Task: estimate the SevenNet-l3i5 (machine-learned potential) result for orthorhombic Co$_4$Fe$_4$NiPt [Amm2] (-4.5% uniaxial strain along [001], other dimensions held).
Answer: strain energy per atom 23.60 meV atom⁻¹ and axial stress under uniaxial loading (tensile positive) -15.40 GPa

Q: What does B3PW91 give for monoclinic Cd$_2$Hg$_2$MgSe$_5$ [C2] (remark: doubtful: it includes the strain energy of another functional's geometry)?
A: The ΔE vs. I-4m2 order is 1.549 meV atom⁻¹.